DFT results

Rh [Fm-3m], decohesion at a (111) layer of interstitial fluorine atoms, 4.0 F per nm² or 1 per 4 primitive cells of the plane, neutral cell, cut between atomic planes 2.19 Å apart by r²SCAN (remark: not checked against measurements; r2SCAN probably overstates the clean faces' magnetism) => change in the relaxed work of separation per F atom (its segregation energy from the crystal to the new surface, negative if it embrittles) -5.27 eV, relative change in the relaxed work of separation (from the pure crystal's) -74.3 %, relaxed work of separation (both faces together) 1.165 J/m²